Simulation summary

We ran mBEEF on V2CAs2 in R-3m, rhombohedral (remark: doubtful: it includes the strain energy of another functional's geometry) and found that its formation energy is -0.42 eV per atom.
We ran MACE-MPA-0 (machine-learned potential) on Ag-site Pt (Pt_Ag) (next to 3 Ga and 6 Sc) in ScAgGa in P31m, trigonal (1 of 9 replaced) and found that its substitution energy is -2.23 eV.